1. (1 0 0)-oriented tetragonal La4InTe3 surface in #139, 9.6 Å thick film: MACE-MPA-0 (machine-learned potential) surface energy 0.46 J/m²
2. Ti3MoRh in Cmcm, (001) surface, 8.8 Å film: PBEsol surface energy 2.33 J/m²
3. (1 0 0)-oriented monoclinic Pd8AuIn2 surface in #12, 13.4 Å thick film: vdW-DF-cx (remark: doubtful: it includes the strain energy of another functional's geometry) surface energy 1.77 J/m²
4. SrCa4Mg in P4/mmm, (110) surface, 8.5 Å film: HSE06 (remark: doubtful: it includes the strain energy of another functional's geometry) surface energy 0.46 J/m²
5. (1 0 0)-oriented orthorhombic Cu2O surface in #63, 7.4 Å thick film: HSE06 surface energy 0.39 J/m²
6. (1 0 0)-oriented orthorhombic KGeNO surface in #29, 5.7 Å thick film: LDA (remark: doubtful: it includes the strain energy of another functional's geometry) surface energy 0.98 J/m²
7. (10-10)-oriented rhombohedral Au2Sn3 surface in #167, 8.4 Å thick film: HISS (remark: doubtful: it includes the strain energy of another functional's geometry) surface energy 0.46 J/m²
8. Ti6CSb2 in Fm-3m, (111) surface, 19.1 Å film: r2SCAN surface energy 1.41 J/m²
9. (1 0 0)-oriented orthorhombic Hf2Zr3Rh3 surface in #71, 8.5 Å thick film: SevenNet-0 (machine-learned potential) surface energy 1.83 J/m²
10. ZrTiN in Pmn21, (100) surface, 6.3 Å film: r2SCAN surface energy 2.37 J/m²
11. (1 0 0)-oriented tetragonal CaPt3P surface in #107, 8.0 Å thick film: HSEsol+SOC (remark: doubtful: it includes the strain energy of another functional's geometry) surface energy 1.34 J/m²
12. (0 0 1)-oriented orthorhombic TaPt surface in #51, 14.9 Å thick film: EAM (force field) surface energy 2.29 J/m²
13. (11-20)-oriented rhombohedral Sc4Ag2CuAl surface in #166, 7.1 Å thick film: HISS (remark: doubtful: it includes the strain energy of another functional's geometry) surface energy 1.34 J/m²
14. (0 1 0)-oriented monoclinic FeNiB2 surface in #11, 4.5 Å thick film: MACE-MPA-0 (machine-learned potential) surface energy 2.46 J/m²
15. (1 0 0)-oriented monoclinic In4AlP2Sb3 surface in #5, 9.7 Å thick film: r2SCAN surface energy 0.71 J/m²
16. (1 1 0)-oriented cubic PdAl2 surface in #225, 18.7 Å thick film: LDA (remark: doubtful: it includes the strain energy of another functional's geometry) surface energy 1.47 J/m²
17. (0 0 1)-oriented monoclinic Ti4Mo3 surface in #12, 10.4 Å thick film: HSEsol (remark: doubtful: it includes the strain energy of another functional's geometry) surface energy 2.75 J/m²
18. (11-20)-oriented hexagonal FeCoPt surface in #187, 10.2 Å thick film: r2SCAN surface energy 1.99 J/m²
19. (11-20)-oriented rhombohedral Cd2Hg2STe3 surface in #160, 6.7 Å thick film: r2SCAN surface energy 0.21 J/m²
20. (11-20)-oriented rhombohedral MgCd3STe3 surface in #160, 11.2 Å thick film: SCAN+rVV10 (remark: doubtful: it includes the strain energy of another functional's geometry) surface energy 0.35 J/m²
21. (11-20)-oriented rhombohedral PtAgBi6 surface in #148, 10.5 Å thick film: HSE06 (remark: doubtful: it includes the strain energy of another functional's geometry) surface energy 0.43 J/m²
22. (0 1 0)-oriented monoclinic CrIrNi surface in #11, 8.3 Å thick film: HSE06 (remark: doubtful: it includes the strain energy of another functional's geometry) surface energy 2.64 J/m²
23. (1 0 0)-oriented tetragonal CaPtAuAl2 surface in #129, 4.3 Å thick film: HISS+SOC (remark: doubtful: it includes the strain energy of another functional's geometry) surface energy 1.05 J/m²
24. (10-10)-oriented rhombohedral SrNi2Ge surface in #166, 9.4 Å thick film: HSE06 (remark: doubtful: it includes the strain energy of another functional's geometry) surface energy 1.39 J/m²